Calculated properties

r2SCAN gives the (001) face of Sc₃RuGa₂ (P4/mmm) (Ga termination above Sc) a vacuum work function of 4.16 eV.
r2SCAN predicts that the (001) face of SmOs₄B₄ (P4₂/n) (Os₂B₂ termination above Sm) has a vacuum work function of 4.42 eV.